Formula  Symmetry  System  Method  Result
PbSnO2  Pbcm  SL with (m, n) = (2, 2)  r2SCAN+rVV10  mean distance from Sn to its 4 nearest neighbours 2.271 Å
SnGaCuAuLa  Pma2  SL with (m, n) = (2, 2)  DFT (PBEsol)  mean distance from Sn to its 4 nearest neighbours 2.660 Å
SnGaAu2Ba2  P21/c  SL with (m, n) = (2, 2)  r2SCAN meta-GGA  mean distance from Sn to its 4 nearest neighbours 2.939 Å; mean distance from Ga to its 4 nearest neighbours 2.834 Å